Simulation summary

Formula, Case, Method, Result
polar Pca2₁ HfO2 containing In on 6.25% of cation sites together with compensating O-site vacancies on 1.56% of O sites, "(111)-oriented film at -2% epitaxial strain, biaxial, one Hf30In2O63 special quasirandom structure, uniform switching in which polar layers become spacers and vice versa", r2SCAN+rVV10, volume per cation site (at the transition state) 33.22 Å³; calculated band gap (at the transition state) 4.15 eV
polar Pca2₁ ZrO2 containing Y on 12.5% of cation sites together with compensating O-site vacancies on 3.12% of O sites, "in-plane cell vectors of the polar phase's (001) plane scaled by +2% biaxial strain, own orientation of lowest energy, one special quasi-random Zr28Y4O62 cell", r2SCAN+rVV10, volume per cation site 35.35 Å³; mean in-plane stress (positive if tensile) 4.9 GPa
polar orthorhombic (Pca21) ZrO2 with Zn on 3.12% of the cation sites and compensating vacancies on 1.56% of the O sites, "(111) film at -2% biaxial strain, one quasi-random Zr31ZnO63 cell, uniform polarization reversal through the tetragonal structure", r2SCAN+rVV10, volume per cation site (at the transition state) 33.50 Å³; calculated band gap (at the transition state) 3.93 eV
layered hexagonal (held flat) Al0.75Sc0.25N with Si on 2.08% of the cation sites and C on 2.08% of the anion sites, "stress-free, one quasi-random Al35Sc12SiCN47 cell", r2SCAN+rVV10, volume per cation site 21.20 Å³; c/a ratio 1.259
"Si/C co-substituted wurtzite AlN (4.17% of cation sites Si, 4.17% of anion sites C)", "zero pressure, single Al46Si2C2N46 SQS realization, uniform (no nucleation or domain walls) switching through the layered hexagonal structure", r2SCAN+rVV10, volume per cation site (at the transition state) 19.51 Å³; c/a ratio (at the transition state) 1.288; calculated band gap (at the transition state) 3.77 eV
wurtzite-type GaN with zinc substituted on 12.5% and germanium on 12.5% of the cation sites, "cell and ions relaxed to zero stress, single Ga36Zn6Ge6N48 SQS cell", r2SCAN+rVV10, volume per cation site 22.70 Å³; c/a ratio 1.630; mean internal parameter u 0.3766
wurtzite Al0.67Sc0.33N with Mg on 4.17% of the cation sites and Si on 4.17% of the cation sites, "stress-free, one quasi-random Al28Sc16Si2Mg2N48 cell, uniform polarization reversal through the layered hexagonal structure", r2SCAN+rVV10, volume per cation site (at the transition state) 22.06 Å³; c/a ratio (at the transition state) 1.289; calculated band gap (at the transition state) 2.10 eV
"Tb-substituted Pbca Hf0.5Zr0.5O2 (antipolar orthorhombic), Tb/(all cations) = 6.25%, compensating O vacancy site fraction = 1.56%", "cell and ions relaxed to zero stress, single Hf15Zr15Tb2O63 SQS cell", r2SCAN+rVV10, volume per cation site 33.68 Å³
polar Pca2₁ Hf0.75Zr0.25O2 containing Mg on 3.12% of cation sites together with compensating O-site vacancies on 1.56% of O sites, "zero external stress, single Hf23Zr8MgO63 SQS cell, lowest-lying free (unconstrained) switching path found, 32-f.u. cell", r2SCAN+rVV10, volume per cation site (at the transition state) 33.06 Å³; calculated band gap (at the transition state) 4.31 eV
polar Pca2₁ ZrO2 containing Ga on 6.25% of cation sites together with compensating O-site vacancies on 1.56% of O sites, "(001) layer, -1% biaxial strain, one quasi-random Zr30Ga2O63 structure, lowest polarization-inversion path found with no constraint on the path, 32 formula units", r2SCAN+rVV10, volume per cation site (at the transition state) 33.33 Å³; calculated band gap (at the transition state) 3.97 eV
zinc blende ZnO with In on 8.33% of the cation sites and compensating vacancies on 4.17% of the cation sites, "stress-free, one quasi-random Zn42In4O48 cell", r2SCAN+rVV10, volume per cation site 23.61 Å³
"wurtzite AlN with Mg on 25% of the cation sites and Hf on 25% of the cation sites, with the dopants confined to every second basal plane", "stress-free, Al24Mg12Hf12N48 cell, lowest unconstrained path found for polarization reversal in 48 formula units", r2SCAN+rVV10, volume per cation site (at the transition state) 23.32 Å³; c/a ratio (at the transition state) 1.346; calculated band gap (at the transition state) 2.49 eV
polar Pca2₁ Hf0.5Zr0.5O2 containing Lu on 6.25% of cation sites together with compensating O-site vacancies on 1.56% of O sites, "in-plane cell vectors of the polar phase's (111) plane scaled by -2% biaxial strain, own orientation of lowest energy, one special quasi-random Hf15Zr15Lu2O63 cell", r2SCAN+rVV10, volume per cation site 33.02 Å³; mean in-plane stress (positive if tensile) -7.9 GPa
"layered hexagonal Al0.75Sc0.25N co-doped with 8.33 cat% Mg and 8.33 cat% Hf, held flat", "cell and ions relaxed to zero stress, single Al28Sc12Hf4Mg4N48 SQS cell", r2SCAN+rVV10, volume per cation site 22.34 Å³; c/a ratio 1.251
"monoclinic ZrO2, space group P21/c, doped with aluminum (12.5% of cation sites) and containing 3.12% compensating oxygen vacancies", "in-plane cell vectors of the polar phase's (001) plane scaled by 0% biaxial strain, own orientation of lowest energy, one special quasi-random Zr28Al4O62 cell", r2SCAN+rVV10, volume per cation site 34.12 Å³; mean in-plane stress (positive if tensile) 0.7 GPa
polar orthorhombic (Pca21) ZrO2 with Sr on 6.25% of the cation sites and compensating vacancies on 3.12% of the O sites, "(001) film at 0% biaxial strain, one quasi-random Zr30Sr2O62 cell, uniform polarization reversal with oxygen crossing the cation planes, through Pbcm", r2SCAN+rVV10, volume per cation site (at the transition state) 33.84 Å³; calculated band gap (at the transition state) 3.80 eV